Q: What does DFT (PBEsol) give for trigonal Fe$_{2}$In in #164?
A: The theoretical band gap is 0.00 eV.

Q: What does LAK give for rhombohedral CrO$_{2}$ in #160 (remark: doubtful: the gap is so narrow that the bands may be crossed or inverted)?
A: The theoretical band gap is 0.09 eV.